reaction Ru(tmm)(CO)3* → Ru(CO)3* + tmm* on Ru(0001) precovered with 10.1 H per nm², 1.59 nm² cell, tmm: trimethylenemethane by harmonic transition-state theory on optB88-vdW//rev-vdW-DF2 (remark: the same calculation in rev-vdW-DF2 missed its lab check on clean surfaces' barriers; an adsorbed state may be short-lived; the search may have missed a lower arrangement of the layer; DFT didn't follow the whole path; may be too fast, as any rise to the separated fragments isn't counted) → 200 °C forward rate constant, log10(k/s⁻¹) 7.6, 300 °C forward rate constant, log10(k/s⁻¹) 8.5, 400 °C forward rate constant, log10(k/s⁻¹) 9.1